DFT results

When orthorhombic N5Nb2Ti3 (Immm, No. 71) (-1% biaxial strain in the (001) plane) is calculated with r²SCAN, the calculated band-gap energy is 0.00 eV.
When orthorhombic AsCuO (Pnma, No. 62) is calculated with PBE+U+D3, the calculated band-gap energy is 0.00 eV.